1. La₃Ta₂P₂N₄ in I4/mmm, tetragonal: r2SCAN ħω_p 2.27 eV, r.m.s. Fermi speed 4.97 ×10⁵ m/s, product of resistivity and mean free path 49.3 ×10⁻¹⁶ Ω m², smallest principal plasma frequency 0.30 eV, largest intraband plasma frequency 2.77 eV, product of resistivity and electron mean free path along the most favourable axis 33.3 ×10⁻¹⁶ Ω m²
2. CuRh5Se8 in F-43m: r2SCAN theoretical density 7.33 g/cc
3. HfZrCo₂ in P4/mmm, tetragonal: r2SCAN magnetic moment on the hafnium atom -0.20 μB, magnetic moment on the zirconium atom -0.21 μB, magnetic moment on the cobalt atom 1.47 μB
4. indium oxide fluoride in Fddd, orthorhombic: r2SCAN Pugh ratio (K/G) 2.48, longitudinal wave velocity 6.10 km/s, transverse acoustic velocity 3.13 km/s, mean sound speed 3.50 km/s, Debye temperature θD 448 K, minimum phonon thermal conductivity 1.3 W/(m·K)
5. CoSnF₆·6H₂O in P1̄, triclinic: r2SCAN+U+rVV10 mean Bader charge on cobalt atoms 1.51 e, mean Bader charge on tin atoms 2.84 e, mean Bader charge on oxygen atoms -1.25 e, mean Bader charge on hydrogen atoms 0.64 e, mean Bader charge on fluorine atoms -0.76 e
6. Ag3Al4 in R3m: r2SCAN ħω_p 6.32 eV, r.m.s. Fermi speed 9.83 ×10⁵ m/s, product of resistivity and mean free path 13.0 ×10⁻¹⁶ Ω m², smallest principal plasma frequency 6.31 eV, largest intraband plasma frequency 6.32 eV, product of resistivity and electron mean free path along the most favourable axis 12.7 ×10⁻¹⁶ Ω m²
7. Rb₂AuTaTe₄ in Fddd, orthorhombic: r2SCAN+rVV10 volume 37 A^3/atom
8. FeRu6Al5 in Immm: r2SCAN net spin moment 0.0 μB per atom
9. Zr₂GeSiTe₂ in P4̄m2, tetragonal: r2SCAN+rVV10 Zr 4d contribution to N(EF) in states per eV per Zr atom 0.33, Ge 4s contribution to N(EF) in states per eV per Ge atom 0.019, Ge 4p contribution to N(EF) in states per eV per Ge atom 0.11, Si 3p contribution to N(EF) in states per eV per Si atom 0.12, Te 5s contribution to N(EF) in states per eV per Te atom 0.006, Te 5p contribution to N(EF) in states per eV per Te atom 0.093
10. LaRh2GaSi in P4/nmm: r2SCAN modulus of the gallium nuclear quadrupole coupling e²Qq/h 15.8 MHz, highest pure quadrupole resonance frequency of gallium 7.91 MHz, electric field gradient (EFG) Vzz at silicon nuclei -1.84 ×10²¹ V/m², Si-site field-gradient asymmetry parameter 0.00
11. Cs₃PuCl₇ in Cm, monoclinic: r2SCAN+U volume 38 A^3/atom
12. AgMn₃Cl₈ in C2/m, monoclinic: HSE06 computed direct band gap 0.70 eV
13. Na₆BaO₄ in P4₂/nmc, tetragonal: r2SCAN+SOC spin splitting ΔEVB 0.00 meV, valence-band spin-splitting strength αv 0.00 eV Å, energy separation of the spin-split conduction bands 0.00 meV, spin-splitting parameter α of the conduction band 0.00 eV Å
14. Sr3Pd3Sb in Cmcm: r2SCAN D(EF) with spin-orbit interaction 0.61 per eV per atom
15. TaAgAl in P21/m: r2SCAN optical dielectric constant (real part, 633 nm) 8.0, dielectric loss factor ε″ at 633 nm wavelength 23
16. La₃Pd₂Cu₉ in Immm, orthorhombic: r2SCAN bare Drude plasma energy 3.55 eV, smallest principal Drude plasma energy ħω_p 2.79 eV, ħω of the lowest plasmon 10.23 eV, plasmonic quality factor −ε1/ε2 at 633 nm 0.27, solar absorptance αs (opaque) 38 %, visible light transmission (VLT) through a 10 nm film 31 %